DFT results

Ca3Mg6SbP2As3 [P31m] by hybrid DFT (HSE06) → energy of mixing ΔE_mix (reference states: CaMg₂PAs and CaMg₂SbAs, both in space group P3m1) 4.858 meV atom⁻¹